DFT results

Calculations on Co10Ge3O16 in #166 (absolute temperature 600 K) with r2SCAN+U yield a lattice thermal conductivity within one 100 nm grain (a) of 3.9 W/(m K), a lattice thermal conductivity within one 100 nm grain (b) of 3.9 W/(m K) and a lattice thermal conductivity within one 100 nm grain (c) of 3.6 W/(m K). With r2SCAN+rVV10, we obtain for Sr5As4 in #64 (absolute temperature 300 K) a lattice thermal conductivity within one 100 nm grain (a) of 1.2 W/(m K), a lattice thermal conductivity within one 100 nm grain (b) of 1.3 W/(m K) and a lattice thermal conductivity within one 100 nm grain (c) of 1.4 W/(m K). With DFT-r2SCAN, we obtain for SrVO6P in #14 (absolute temperature 600 K) a lattice thermal conductivity within one 100 nm grain (a) of 1.0 W/(m K), a lattice thermal conductivity within one 100 nm grain (b) of 1.4 W/(m K) and a lattice thermal conductivity within one 100 nm grain (c) of 1.4 W/(m K). With DFT-r2SCAN, we obtain for FePS in #31 (absolute temperature 300 K) (remark: metallic, and in good metals electrons carry most of the heat; the lattice part leaves out scattering by electrons, so may be too high) a lattice thermal conductivity within one 100 nm grain (a) of 26 W/(m K), a lattice thermal conductivity within one 100 nm grain (b) of 28 W/(m K) and a lattice thermal conductivity within one 100 nm grain (c) of 25 W/(m K). Calculations on AlCuSeS in #24 (absolute temperature 300 K) with DFT-r2SCAN yield a lattice thermal conductivity within one 100 nm grain (a) of 2.4 W/(m K), a lattice thermal conductivity within one 100 nm grain (b) of 2.3 W/(m K) and a lattice thermal conductivity within one 100 nm grain (c) of 2.3 W/(m K). With DFT-r2SCAN, we obtain for CrLiS2 in #164 (absolute temperature 600 K) a lattice thermal conductivity within one 100 nm grain (a) of 5.1 W/(m K), a lattice thermal conductivity within one 100 nm grain (b) of 5.1 W/(m K) and a lattice thermal conductivity within one 100 nm grain (c) of 1.1 W/(m K). With DFT-r2SCAN, we obtain for Sr5O14P3 in #176 (absolute temperature 300 K) (remark: metallic, and in good metals electrons carry most of the heat; the lattice part leaves out scattering by electrons, so may be too high) a lattice thermal conductivity within one 100 nm grain (a) of 1.1 W/(m K), a lattice thermal conductivity within one 100 nm grain (b) of 1.1 W/(m K) and a lattice thermal conductivity within one 100 nm grain (c) of 1.9 W/(m K). Calculations on IrGeP in #31 (absolute temperature 600 K) with DFT-r2SCAN yield a lattice thermal conductivity within one 100 nm grain (a) of 9.2 W/(m K), a lattice thermal conductivity within one 100 nm grain (b) of 7.2 W/(m K) and a lattice thermal conductivity within one 100 nm grain (c) of 8.3 W/(m K). Calculations on Ca3Al2O6 in I4/mmm (at 600 K) with DFT-r2SCAN yield a lattice thermal conductivity within one 100 nm grain (a) of 4.5 W/(m K), a lattice thermal conductivity within one 100 nm grain (b) of 4.5 W/(m K) and a lattice thermal conductivity within one 100 nm grain (c) of 2.4 W/(m K). Calculations on calcium pentahydridoaluminate in #14 (absolute temperature 300 K) with DFT-r2SCAN yield a lattice thermal conductivity within one 100 nm grain (a) of 3.8 W/(m K), a lattice thermal conductivity within one 100 nm grain (b) of 3.7 W/(m K) and a lattice thermal conductivity within one 100 nm grain (c) of 4.5 W/(m K). With r2SCAN+rVV10, we obtain for LuRbS2 in #166 (absolute temperature 300 K) a lattice thermal conductivity within one 100 nm grain (a) of 4.4 W/(m K), a lattice thermal conductivity within one 100 nm grain (b) of 4.4 W/(m K) and a lattice thermal conductivity within one 100 nm grain (c) of 2.1 W/(m K). Calculations on V2SnSrO8 in #15 (absolute temperature 300 K) with DFT-r2SCAN yield a lattice thermal conductivity within one 100 nm grain (a) of 1.3 W/(m K), a lattice thermal conductivity within one 100 nm grain (b) of 2.0 W/(m K) and a lattice thermal conductivity within one 100 nm grain (c) of 1.3 W/(m K). With r2SCAN+rVV10, we obtain for In2MnSe2S2 in #5 (absolute temperature 300 K) a lattice thermal conductivity within one 100 nm grain (a) of 2.5 W/(m K), a lattice thermal conductivity within one 100 nm grain (b) of 2.9 W/(m K) and a lattice thermal conductivity within one 100 nm grain (c) of 2.4 W/(m K). Calculations on Sb3O4F in #14 (absolute temperature 300 K) with DFT-r2SCAN yield a lattice thermal conductivity within one 100 nm grain (a) of 1.2 W/(m K), a lattice thermal conductivity within one 100 nm grain (b) of 1.1 W/(m K) and a lattice thermal conductivity within one 100 nm grain (c) of 1.1 W/(m K). With DFT-r2SCAN, we obtain for InY3O6 in #148 (absolute temperature 600 K) a lattice thermal conductivity within one 100 nm grain (a) of 4.2 W/(m K), a lattice thermal conductivity within one 100 nm grain (b) of 4.2 W/(m K) and a lattice thermal conductivity within one 100 nm grain (c) of 3.7 W/(m K). Calculations on AuSbO3 in #12 (absolute temperature 300 K) with DFT-r2SCAN yield a lattice thermal conductivity within one 100 nm grain (a) of 9.4 W/(m K), a lattice thermal conductivity within one 100 nm grain (b) of 6.2 W/(m K) and a lattice thermal conductivity within one 100 nm grain (c) of 9.2 W/(m K).